Calculated properties

| Compound | Method | Interfacial separation [Å] |
|---|---|---|
| K(110)–BaF2(111) (fluorite type) interface | r²SCAN+rVV10 | 2.66 |